{"compound": "monoclinic HfO2", "space_group": "P21/c", "system": "Mg on Hf's site next to W on Hf's site, charge +1, spin 1/2, about C1 symmetry, nucleus: W with 7 O at 1.80 to 2.24 Å, part of the defect, 3.7 Å from the atom with the most spin", "method": "HSE06", "remark": "transition-metal guests' couplings missed their lab check; this charge is never the stable one; the isotropic part lacks core polarization; in a test radical the isotropic part was over 25% off the all-electron value", "axial ¹⁸³W hyperfine coupling b (A∥ = a + 2b) [MHz]": 0.03}